Simulation summary

C₁₀H₁₄N₂O₈P₂Zn₂ (P2₁/c) by r²SCAN+rVV10 -> mean Bader basin volume (N) 14.1 Å³, mean Bader basin volume (H) 5.5 Å³, mean Bader basin volume (Zn) 11.0 Å³, mean Bader basin volume (C) 10.8 Å³, mean Bader basin volume (P) 3.8 Å³, mean Bader basin volume (O) 18.1 Å³